{"compound": "Al8N4P2SbAs", "space_group": "Pm", "method": "MACE-MPA-0 (machine-learned potential)", "remark": "doubtful: the cell and its end members may not have kept one structure", "mixing energy relative to Al4N2PAs and Al4N2PSb in the R3m structure [meV per atom]": 5.681}